Computed values

crystal & symmetry & case & functional & remark & result \\
\hline
Al$_2$BAs$_3$ & #119 & neutral vacant Al site (VAl), 30-atom supercell & DFT-r2SCAN & - & mean outward shift of the defect site's first shell of neighbours -0.247 Å; largest shift of a host atom 0.341 Å \\
(11-20) delafossite ScAgO$_2$ surface & - & thickness t = 9.6 Å & MGGAC & - & ionization potential 5.06 eV \\
HfRuNiSi2 & I-4m2 & neutral Ru-on-Hf antisite, 25-atom cell & DFT-r2SCAN & - & density of states within about 0.4 eV of the Fermi level 0.473 states/eV per atom \\
CdHg$_2$Zn$_2$Te$_5$ & #119 & - & DFT-r2SCAN & - & mean electron mass 0.05 electron masses \\
(11-20) SrPtSb surface & #187 & thickness t = 4.5 Å & rev-vdW-DF2 & doubtful & density of states within about 0.2 eV of the Fermi level 0.816 states/eV per atom \\
WMoSe$_2$Te$_2$ & - & neutral vacant Te site (VTe) in a sheet, 36-atom supercell & DFT-PBEsol & doubtful & electron affinity 4.09 eV \\
Co$_5$PdHfGe$_4$ & #38 & - & PET-OMat-S (machine-learned potential) & - & volume 13.6 Å³ per atom \\
Cd$_3$ZnS$_2$Te$_2$ & #156 & neutral vacant Cd site (VCd) (site 3 of 3), 32-atom cell, chemical potentials of the pure elements & PET-OMat-S (machine-learned potential) & - & defect formation energy 2.42 eV \\
Ni$_2$Al$_2$Se$_5$ & #164 & two-dimensional crystal, 1L & SCAN+rVV10 & not the ground state; doubtful & density of states within about 0.2 eV of the Fermi level 0.383 states/eV per atom \\
SiO2 & C2/c & V substituting for Si (site 1 of 2), 16.7% V & DFT-r2SCAN & - & net spin moment of the cell 1 μB; largest spin moment on one atom 0.789 μB \\
MnFe$_3$PtPd & - & (110)-oriented film, thickness ≈ 8 Å, indices referred to the ordered cell, Ni substituted for the outermost Mn & DFT-r2SCAN & - & calculated band gap 0.00 eV \\
Ni2Ge3O8 & C2/m & - & r2SCAN+rVV10 & - & volume 10.0 Å³ per atom \\
Hf$_3$Cu$_6$Ga$_5$ & #12 & neutral vacant Ga site (VGa) (5-fold site), 28-atom cell, chemical potentials of the pure elements & DFT-r2SCAN & - & defect formation energy 2.20 eV \\
(100) PtSiS surface & #29 & thickness t = 8.6 Å & DFT-PBEsol & - & ionization potential 4.94 eV \\
HfZrH$_4$S$_4$ & #12 & - & DFT (LDA) & - & volume 17.3 Å³ per atom \\
Sc$_2$Ti$_2$CBi$_2$ & #139 & - & DFT-PBEsol & - & energy of formation -0.69 eV per atom \\
K2Na3AuO4 & C2/m & neutral K interstitial, 30-atom cell & PBEsol+D3(BJ) & - & net spin moment of the cell 0.998 μB; largest spin moment on one atom 0.376 μB \\
TiNbGa6 & P4/mmm & Si substituting for Ga (next to 8 Ga and 4 Nb), 1 in 24 & DFT-PBEsol & - & density of states within about 0.4 eV of the Fermi level 0.256 states/eV per atom \\
(101) Sr$_4$SnP surface & #123 & thickness t = 4.4 Å & DFT-r2SCAN & - & surface energy 0.44 J/m² \\
Ba$_3$InSe$_4$Br & #69 & Cl-on-Br substitution (ClBr), site fraction 1/4 & DFT-PBEsol & - & substitution energy -0.34 eV \\
Ni3Sn-type Ni$_3$In & - & Pd-on-Ni substitution (PdNi), site fraction 1/18 & DFT-r2SCAN & doubtful & net spin moment of the cell 4.564 μB \\
Y$_2$Sc$_3$In$_2$N$_7$ & #107 & - & MS2 & - & calculated widest gap near the Fermi level 0.498 eV; calculated gap between filled and empty levels 0.498 eV \\
In$_3$AlP$_3$Sb & #6 & As-on-Sb substitution (AsSb), site fraction 1/4 & BLYP+D3 & doubtful: it includes the strain energy of another functional's geometry & substitution energy -0.71 eV \\
(101) Au$_2$Sn surface & #139 & thickness t = 13.6 Å & DFT-HSE06 & doubtful: it includes the strain energy of another functional's geometry & surface energy 0.66 J/m² \\
Y$_2$MnS$_4$ & #141 & Zr-on-Y substitution (ZrY), site fraction 1/8 & PBEsol+SOC & doubtful: the moment doesn't fit the electron count, so bands are partly filled on this k-mesh & net spin moment of the cell 19.19 μB; largest spin moment on one atom 4.241 μB; largest orbital moment on one atom, in size 0.014 μB \\
Rb$_2$VF$_4$ & #139 & - & TM & doubtful & calculated widest gap near the Fermi level 0.379 eV \\
(10-10) Mn$_5$Co surface & #189 & thickness t = 14.7 Å & vdW-DF3-opt2 & doubtful: it includes the strain energy of another functional's geometry & surface energy 3.64 J/m² \\
Rb$_2$KCoH$_6$ & #225 & neutral vacant H site (VH), 40-atom cell, chemical potentials of the pure elements & PET-OMat-S (machine-learned potential) & - & defect formation energy 1.21 eV \\
Sc5PtNi4 & P4/mmm & (101) surface, 9.3 Å film & r2SCAN+rVV10 & - & density of states within about 0.2 eV of the Fermi level 0.727 states/eV per atom \\
(001) AuHf surface & #129 & thickness t = 6.3 Å & DFT-r2SCAN & - & surface energy 2.83 J/m² \\
AgGa2Se4 & P-42m & In substituting for Ag, 1 in 4 & DFT-r2SCAN & - & density of states within about 0.4 eV of the Fermi level 0.365 states/eV per atom \\
PdTe & #166 & - & SOGGA & - & density of states within about 0.4 eV of the Fermi level 0.508 states/eV per atom \\